rhodium, rhenium–vacancy pair moving on the rhodium sublattice, path: the lowest for long-range travel / PBEsol (remark: a rival form or path lies close; this method missed its lab check) / migration volume (positive if pressure raises the barrier): 2.5 Å3 / lowest slope of migration energy vs. tensile biaxial strain in the (111) plane among hop orientations: -83 meV/% / biaxial strain sensitivity of the activation energy for migration, (111) plane, tension positive, signed maximum over orientations: -53 meV/% / (∂Em/∂ε)_min over orientations, uniaxial stress along [100], tension positive: -124 meV/% / largest (most positive) strain coefficient of the migration energy among orientations, under uniaxial tension along [100]: 35 meV/%
polar orthorhombic HfO2 whose cation sites are 3.12% La and 3.12% Al, with 1.56% of the O sites vacant to compensate, stress-free, one quasi-random Hf30LaAlO63 cell, single domain, axis 1 the long one and 3 along the polarization as counted from fluorite / HSE06 (remark: not checked against measurements) / stiffness matrix element C44: 95 GPa / stiffness matrix element C55: 85 GPa / stiffness matrix element C66: 121 GPa